Computed values

Within LAK ΔSCF on r²SCAN geometries, an In atom (with a share of the trapped electrons; neighbours O at 2.11, 2.17, 2.21 and 2.54 Å; nearest metal Zn at 2.73 Å; 1.75 Å from the defect) at an O vacancy holding one H (charge -1; as H on metal; the missing O was bonded to 3 In and 1 Ga; nearest metals Zn at 1.4 Å, In at 1.8 Å, In at 2.3 Å, Ga at 3.0 Å and Ga at 3.5 Å) in low-density non-crystalline InGaZnO₄ (mass density 5.53 g/cm³) (remark: not checked against measurements; a learned potential made the glass; metals trap two of the electrons, and in HSE06 such forms are almost never as stable as charge +1; includes a lasting rearrangement of the glass; without the cell's charged background, about 0.2 eV higher per unit of positive charge) is found to have an In 3d chemical shift in binding energy, referenced to the average of all In sites in the defect-free film of -0.20 eV.